Computed values

Formula & Space group & Method & Average on-site IFC (Gd) [N/m] & Average on-site IFC (Ir) [N/m] & Average on-site IFC (O) [N/m] \\
\hline
Gd$_6$IrO$_{12}$ & #148 & r²SCAN & 223 & 662 & 173 \\